DFT results

| compound | case | method | remark | share of sites whose stable charge is +2 [%] |
|---|---|---|---|---|
| V_O in a-In-Sn-O (In:Sn = 5:1) | 15 electron-trapping sites sampled, Fermi level at the CBM | HSE06 (relaxed in HSE06) | a learned potential made the glass; not checked against measurements | 100 |